Calculated properties

[PET-OMAD-S (machine-learned potential)] 2H delafossite silver aluminate, +2% biaxial strain in (0001), no Poisson relaxation: strain energy = 9.844 meV/atom, direction-averaged in-plane stress σ_ip (positive for tension) = 6.843 GPa
[LDA] SnGe3S2Se2 (space group R3m), -0.5% biaxial strain in the (0001) plane: strain energy = 0.350 meV/atom, direction-averaged in-plane stress σ_ip (positive for tension) = -0.518 GPa